First-principles data

Al(CH3)3 adsorbed on Mo(110) by optB88-vdW//rev-vdW-DF2 (remark: the same calculation in rev-vdW-DF2 missed its lab check; some starts fell apart, so it may be short-lived) => ΔE_ads (negative for stable adsorption) -1.77 eV, formation energy relative to Al(s), CH4(g) and H2(g) 0.05 eV
SOCl2 adsorbed on amorphous HfO2 with 6.7 OH per nm², coverage 0.84 per nm², intact by HSE06-D3//r²SCAN+rVV10 (remark: not checked against measurements; one small patch, and a learned potential made the glass; at best metastable, as a reacted form is lower in r2SCAN+rVV10) => binding energy to the surface (negative if bound) -0.93 eV